DFT results

crystal  space group  system  theory  remark  smallest-magnitude principal component of the indium-115 hyperfine interaction [MHz]  A(¹¹⁵In) principal value (second largest in magnitude) [MHz]  largest-magnitude principal component of the indium-115 hyperfine interaction [MHz]
bixbyite diindium trioxide  Ia3̄  substitutional hafnium impurity at the indium site complexed with fluorine at an interstitial site, charge +1, spin 1/2, on the In site with 6 O at a mean 2.19 Å, about C1 symmetry, nucleus: In with 6 O at 2.09 to 2.23 Å, 2.13 Å from the atom with the most spin  DFT-HSE06  a lower, rearranged state exists; the isotropic part lacks core polarization  -86.7  -89.1  -94.5